Calculated properties

r2SCAN+rVV10 run on vacancy-compensated Al-doped ZrO₂ (monoclinic, P21/c) with 12.5% Al on cation sites and 3.12% vacancies on O sites, zero external stress, random alloy modelled by one Zr₂₈Al₄O₆₂ SQS finished: monoclinic angle β = 98.9 deg, cell volume normalized per cation site = 34.11 Å3
r2SCAN+rVV10 run on Al/V co-substituted HfO₂ (monoclinic, P21/c) with cation fractions of 6.25% and 6.25%, respectively, zero external stress, random alloy modelled by one Hf₂₈Al₂V₂O₆₄ SQS finished: monoclinic angle β = 98.6 deg, cell volume normalized per cation site = 33.83 Å3
r2SCAN+rVV10 run on vacancy-compensated Ca-doped HfO₂ (monoclinic, P21/c) with 3.12% Ca on cation sites and 1.56% vacancies on O sites, zero external stress, random alloy modelled by one Hf₃₁CaO₆₃ SQS finished: monoclinic angle β = 99.3 deg, cell volume normalized per cation site = 34.44 Å3
r2SCAN+rVV10 run on monoclinic (P21/c) ZrO2 with Ca on 3.12% of the cation sites and Mo on 3.12% of the cation sites, stress-free, one quasi-random Zr30CaMoO64 cell finished: monoclinic angle β = 99.1 deg, cell volume normalized per cation site = 35.00 Å3
r2SCAN+rVV10 run on monoclinic (P21/c) Hf0.5Zr0.5O2 with Y on 6.25% of the cation sites, Ti on 3.12% of the cation sites and compensating vacancies on 1.56% of the O sites, stress-free, one quasi-random Zr15Hf14Y2TiO63 cell finished: monoclinic angle β = 99.2 deg, cell volume normalized per cation site = 34.90 Å3
r2SCAN+rVV10 run on oxygen-deficient m-HfO₂, S.G. P21/c, 3.12% of the oxygen sublattice vacant without charge compensation, Hf₃₂O₆₂ supercell, cell shape and volume relaxed to zero stress finished: monoclinic angle β = 99.2 deg, cell volume normalized per cation site = 34.13 Å3
r2SCAN+rVV10 run on oxygen-deficient m-HfO₂, S.G. P21/c, 6.25% of the oxygen sublattice vacant without charge compensation, Hf₃₂O₆₀ supercell, cell shape and volume relaxed to zero stress finished: monoclinic angle β = 99.0 deg, cell volume normalized per cation site = 33.93 Å3
r2SCAN+rVV10 run on monoclinic (P21/c) Hf0.5Zr0.5O2 with Be on 3.12% of the cation sites and compensating vacancies on 1.56% of the O sites, clamped to the polar phase's (001) plane at -2% biaxial strain, in its own lowest orientation, one quasi-random Zr16Hf15BeO63 cell finished: monoclinic angle β = 97.8 deg, cell volume normalized per cation site = 33.54 Å3, mean in-plane stress (tensile positive) = -9.2 GPa
r2SCAN+rVV10 run on monoclinic (P21/c) Hf0.5Zr0.5O2 with Se on 3.12% of the anion sites, zero external stress, random alloy modelled by one Hf₁₆Zr₁₆O₆₂Se₂ SQS finished: monoclinic angle β = 98.9 deg, cell volume normalized per cation site = 35.07 Å3
r2SCAN+rVV10 run on vacancy-compensated Sc-doped HfO₂ (monoclinic, P21/c) with 6.25% Sc on cation sites and 1.56% vacancies on O sites, epitaxially strained to the (001) plane of the polar phase at -3% biaxial strain, in its own lowest-energy orientation, single Hf₃₀Sc₂O₆₃ SQS finished: monoclinic angle β = 97.7 deg, cell volume normalized per cation site = 32.87 Å3, mean in-plane stress (tensile positive) = -14.8 GPa
r2SCAN+rVV10 run on Ti-doped monoclinic ZrO₂ (P21/c) with 6.25% of cation sites substituted, zero external stress, random alloy modelled by one Zr₃₀Ti₂O₆₄ SQS finished: monoclinic angle β = 99.2 deg, cell volume normalized per cation site = 34.71 Å3
r2SCAN+rVV10 run on monoclinic P21/c phase of ZrO₂ with 12.5% of its cations replaced by Si plane by plane in adjacent cation planes normal to a of the polar phase, Zr₂₈Si₄O₆₄ supercell, cell shape and volume relaxed to zero stress finished: monoclinic angle β = 99.4 deg, cell volume normalized per cation site = 34.37 Å3
r2SCAN+rVV10 run on m-HfO₂ (space group P21/c) with substitutional Gd at 6.25% and Ti at 3.12% of cation sites plus charge-compensating vacancies at 1.56% of O sites, zero external stress, random alloy modelled by one Hf₂₉Gd₂TiO₆₃ SQS finished: monoclinic angle β = 99.2 deg, cell volume normalized per cation site = 34.62 Å3
r2SCAN+rVV10 run on P21/c-HfO₂, coherent with the (001) plane of the polar phase at -2% biaxial strain, in its own most stable orientation finished: monoclinic angle β = 98.1 deg, cell volume normalized per cation site = 33.27 Å3, mean in-plane stress (tensile positive) = -10.1 GPa
r2SCAN+rVV10 run on Ti-doped monoclinic ZrO₂ (P21/c) with 6.25% of cation sites substituted, epitaxially strained to the (001) plane of the polar phase at -1% biaxial strain, in its own lowest-energy orientation, single Zr₃₀Ti₂O₆₄ SQS finished: monoclinic angle β = 98.2 deg, cell volume normalized per cation site = 34.07 Å3, mean in-plane stress (tensile positive) = -4.4 GPa
r2SCAN+rVV10 run on vacancy-compensated Yb-doped Hf₀.₅Zr₀.₅O₂ (monoclinic, P21/c) with 18.8% Yb on cation sites and 4.69% vacancies on O sites, zero external stress, random alloy modelled by one Hf₁₃Zr₁₃Yb₆O₆₁ SQS (remark: the monoclinic phase is strongly distorted) finished: monoclinic angle β = 98.4 deg, cell volume normalized per cation site = 35.33 Å3
r2SCAN+rVV10 run on charge-compensated Mo-doped monoclinic Hf₀.₅Zr₀.₅O₂ (P21/c) with Mo on 12.5% of the metal sites and metal vacancies on 6.25% of the metal sites, zero external stress, random alloy modelled by one Zr₁₄Hf₁₂Mo₄O₆₄ SQS finished: monoclinic angle β = 98.6 deg, cell volume normalized per cation site = 34.39 Å3
r2SCAN+rVV10 run on Sn-doped monoclinic HfO₂ (P21/c) with 6.25% of cation sites substituted, epitaxially strained to the (001) plane of the polar phase at -2% biaxial strain, in its own lowest-energy orientation, single Hf₃₀Sn₂O₆₄ SQS finished: monoclinic angle β = 97.9 deg, cell volume normalized per cation site = 33.31 Å3, mean in-plane stress (tensile positive) = -9.7 GPa
r2SCAN+rVV10 run on vacancy-compensated Pb-doped ZrO₂ (monoclinic, P21/c) with 9.38% Pb on cation sites and 4.69% vacancies on O sites, zero external stress, random alloy modelled by one Zr₂₉Pb₃O₆₁ SQS finished: monoclinic angle β = 97.8 deg, cell volume normalized per cation site = 35.18 Å3
r2SCAN+rVV10 run on vacancy-compensated Cd-doped ZrO₂ (monoclinic, P21/c) with 3.12% Cd on cation sites and 1.56% vacancies on O sites, zero external stress, random alloy modelled by one Zr₃₁CdO₆₃ SQS finished: monoclinic angle β = 99.3 deg, cell volume normalized per cation site = 35.17 Å3
r2SCAN+rVV10 run on oxygen-deficient m-Hf₀.₅Zr₀.₅O₂, S.G. P21/c, 4.69% of the oxygen sublattice vacant without charge compensation, zero external stress, random alloy modelled by one Hf₁₆Zr₁₆O₆₁ SQS finished: monoclinic angle β = 98.9 deg, cell volume normalized per cation site = 34.35 Å3
r2SCAN+rVV10 run on vacancy-compensated Gd-doped HfO₂ (monoclinic, P21/c) with 6.25% Gd on cation sites and 1.56% vacancies on O sites, zero external stress, random alloy modelled by one Hf₃₀Gd₂O₆₃ SQS finished: monoclinic angle β = 99.2 deg, cell volume normalized per cation site = 34.85 Å3
r2SCAN+rVV10 run on m-HfO₂ (space group P21/c) with substitutional Gd at 12.5% and Ti at 6.25% of cation sites plus charge-compensating vacancies at 3.12% of O sites, zero external stress, random alloy modelled by one Hf₂₆Gd₄Ti₂O₆₂ SQS finished: monoclinic angle β = 99.1 deg, cell volume normalized per cation site = 34.80 Å3
r2SCAN+rVV10 run on monoclinic (P21/c) Hf0.25Zr0.75O2 with Ge on 6.25% of the cation sites, stress-free, one quasi-random Zr23Hf7Ge2O64 cell finished: monoclinic angle β = 98.8 deg, cell volume normalized per cation site = 34.72 Å3